First-principles data

[PBEsol] hexagonal AlPdZr (P63/mmc), cell parameters taken from ZrNiAl: electron-phonon resistivity at 300 K = 25.5 μΩ-cm
[r2SCAN-L] ScInGaAl3P6 (P3): ΔE_f = -0.65 eV/atom
[HSE06] L12 FePd3 (Pm-3m), +3% biaxial strain in the (110) plane: V/N = 15.0 A^3/atom
[r2SCAN] orthorhombic PdZn2Ru (Cmmm): a = 4.226 Å, b-axis lattice constant = 4.224 Å, unit cell dimension c = 6.098 Å, crystallographic density D_x = 10.32 g cm⁻³, average nearest-neighbor distance ⟨d_NN⟩ = 2.597 Å, average distance between Ru and its 8 nearest neighbours = 2.589 Å